Computed values

PBEsol on HSE06 geometries gives Cd on Ga's site next to Fe on Ga's site in wurtzite GaN [P63mc] (charge 0, spin 2, about C1 symmetry, nucleus: Ga with 4 N at 1.93 to 1.99 Å, 3.17 Å from the atom with the most spin) a ⁶⁹Ga quadrupole coupling constant of 13.3 MHz and an atomic spin population (Voronoi partitioning) of 0.007 electrons.